DFT results

[rev-vdW-DF2//r2SCAN+rVV10] a-Si3N4 with chemisorbed MoCl4 (NH2: 4.3 nm⁻², NH: 4.3 nm⁻², formed via N-H* + MoCl5 → N-MoCl4* + HCl), reaction MoCl4* + H2 → MoHCl3* + HCl, A = 1.16 nm² per cell (remark: not checked against measurements; its edge-sharing tetrahedra may be unusually reactive; one patch of a glass that a learned potential made; the precursor's own reaction is doubtful; the slab has a lower form): activation barrier (from the adsorbed state) = 0.91 eV, transition-state energy (relative to the separated reactants) = 0.83 eV, reaction energy (from the separated reactants to the separated products) = 0.95 eV, reaction energy (from the separated reactants to the separated products, with the surface annealed) = 0.70 eV
[rev-vdW-DF2//r2SCAN+rVV10] otherwise H-covered Si(111), reaction Si2H6(g) → SiH3* + SiH3* (dissociative adsorption) at two neighbouring top atoms (bare Si and bare Si), 1.15 nm² cell (remark: r2SCAN+rVV10 missed its lab check on barriers): activation barrier (from the adsorbed state) = 0.55 eV, transition-state energy (relative to the separated reactants) = 0.19 eV, reverse barrier = 3.02 eV, overall barrier (largest rise from any state to a later one) = 0.55 eV
[RPBE//r2SCAN+rVV10] SiO2(101) surface (α-cristobalite) bearing 4.9 OH/nm² as single silanols, reaction O-AlMe(OiPr)* + H → O-Al(OiPr)(CH2)* + H2 (hydrogen abstraction by a radical; following O-H* + AlMe2(OiPr) → O-AlMe(OiPr)* + CH4; the grafted Al is bonded to one O and one OH of the surface), A = 1.63 nm² per surface cell (remark: not checked against measurements): activation barrier (from the adsorbed state) = 0.15 eV, transition-state energy (relative to the separated reactants) = 0.23 eV, reverse barrier (from the adsorbed products) = 0.39 eV, overall barrier (largest rise from any state to a later one, desorption included) = 0.23 eV
[rev-vdW-DF2//r2SCAN+rVV10] bare rutile TiO2(110), reaction SiMe3(NMe2) → SiMe3* + NMe2* (dissociative adsorption), A = 1.15 nm² per surface cell (remark: r2SCAN+rVV10 missed its lab check on barriers; sensitive to the slab's thickness): activation barrier (from the adsorbed state) = 0.94 eV, transition-state energy (relative to the separated reactants) = 0.02 eV, reverse barrier = 1.79 eV, overall barrier (largest rise from any state to a later one) = 0.94 eV